When the Al2NP(11-20) surface [No. 156] (3.5 Å thick film) is calculated with SCAN, the EA is 3.0 eV.